Calculated properties

o-hafnium oxide (#29), complex formed by tantalum substituting for hafnium and strontium substituting for hafnium, charge -2, spin 1/2, about C1 symmetry, nucleus: Hf with 7 O at 2.04 to 2.24 Å, 3.44 Å from the atom with the most spin / DD-PBE0 on HSE06 geometries (remark: the electron may be partly the host's own) / Voronoi atomic spin population ρ: 0.006 electrons